Task: estimate the optB88-vdW//rev-vdW-DF2 result for breakdown of Zn(C$_{2}$H$_{5}$)$_{2}$* into Zn(C$_{2}$H$_{5}$)* and C$_{2}$H$_{5}$* on an Rh(111) surface carrying a preadsorbed Cl layer of 6.0 atoms per nm² (1.01 nm² cell) (remark: the same calculation in rev-vdW-DF2 missed its lab check on clean surfaces' barriers; any barrier to entering the layer is left out).
Answer: transition-state energy relative to the gas-phase reactant -0.85 eV

Task: estimate the RPBE//rev-vdW-DF2 result for the reaction Ru(dmpd)2* → Ru(dmpd)* + dmpd* on Ru(0001) (dmpd: 2,4-dimethylpentadienyl) (remark: the saddle is mainly another motion than the bond's breaking; further bonds break past the saddle).
Answer: transition-state energy relative to the gas-phase reactant 2.04 eV

Task: estimate the optB88-vdW//rev-vdW-DF2 result for the reaction MoO2Br2* → MoOBr2* + O* on Mo(110) precovered with 23.2 B per nm² (1.12 nm² cell) (remark: the same calculation in rev-vdW-DF2 missed its lab check on clean surfaces' barriers).
Answer: transition-state energy relative to the gas-phase reactant -1.75 eV and ΔE$_{a}$,app (covered − clean), with gas-phase reference states 3.28 eV

Q: What does RPBE//rev-vdW-DF2 give for SiH$_{3}$I(a) → SiH$_{3}$(a) + I(a) on the Si-terminated (10-12) face of NbSi$_{2}$ (remark: it probably has a faster way to split)?
A: The transition-state energy relative to the gas-phase reactant is 0.51 eV.